First-principles data

[r2SCAN+rVV10] TiO2(110) [P42/mnm] on top of tetragonal HfO2(100): work of separation = 1.39 J/m², shortest distance across = 1.73 Å, interface dipole = 1.43 eV
[r2SCAN+rVV10] cubic LiI(110) on top of cubic InAs(110), coincidence cell 2: work of separation = 0.587 J/m², shortest distance across = 2.69 Å, interface dipole = -0.365 eV
[r2SCAN+rVV10] cubic CaF2(111) on top of rhombohedral CdCl2(0001), coincidence cell 2: work of separation = 0.180 J/m², shortest distance across = 2.99 Å, interface dipole = 0.0863 eV
[r2SCAN+rVV10] cubic Pt(111) on top of rhombohedral InF3(0001) (remark: this method failed a lab check: work of separation): work of separation = 0.555 J/m²
[r2SCAN+rVV10] Fm-3m LiI(111) on P63/mmc MoS2(0001): work of separation = 0.303 J/m², shortest distance across = 2.67 Å, interface dipole = 0.123 eV
[r2SCAN+rVV10] Fm-3m NaBr(100) on R-3m CuRhO2(01-12): work of separation = 0.644 J/m², shortest distance across = 2.48 Å, interface dipole = -1.14 eV
[r2SCAN+rVV10] hexagonal Ti2GaC(0001) on top of orthorhombic Ba3P4(010) (remark: this method failed a lab check: work of separation): work of separation = 2.73 J/m²
[r2SCAN+rVV10] cubic MgO(100) on top of cubic BaZrO3(100): work of separation = 2.09 J/m², shortest distance across = 2.18 Å, interface dipole = 0.140 eV